Calculated properties

Gd3Te4 (space group C2/m) by DFT-r2SCAN → net moment 0.00 μB/atom
Ca2CoRu3B4 (space group C2) by DFT-r2SCAN → net moment 0.00 μB/atom
Mn6Rh5Al (space group Cmmm) by DFT-r2SCAN → net moment 0.00 μB/atom
Ag8In8Te15S (space group C2) by HSEsol → net moment 0.00 μB/atom